Computed values

Q: What does GFN1-xTB (tight binding) give for the Nb-Re compound Nb8Re (I4/mmm, no. 139)?
A: The atomic volume is 18.4 Å³ per atom.

Task: estimate the PET-MAD-S 1.6 (machine-learned potential) result for HgMg3S3Te (R3m, no. 160).
Answer: Voigt–Reuss–Hill shear modulus 18.39 GPa, E_Hill 49.28 GPa, elastic stiffness coefficient c11 79.36 GPa, elastic stiffness coefficient c12 37.93 GPa, elastic stiffness coefficient c13 34.30 GPa and elastic stiffness coefficient c33 89.89 GPa

Q: What does hybrid DFT (HSE06) give for Sr2AsBr (R-3m, no. 166)?
A: The crystal density is 4.093 g/cm³, the ⟨d_NN⟩ is 3.148 angstrom, the a is 4.557 angstrom, the lattice constant c is 22.34 angstrom and the average of the 6 shortest interatomic distances from the Br site is 3.398 angstrom.

Q: What does MVS give for ZrPt2S4Te2 (C2/m, no. 12)?
A: The calculated band gap E_g is 0.16 eV.